Simulation summary

* ordered PtTe<sub>0.75</sub>S<sub>0.25</sub> (I-42m): DFT (PBEsol) (remark: doubtful) density 10.36 g/cm³, lattice constant c 13.32 Å